First-principles data

compound & space group & functional & cell volume per atom [Å3/atom] \\
\hline
monoclinic CoSc$_{5}$ & C2/m, No. 12 & DFT-r2SCAN & 21.9 \\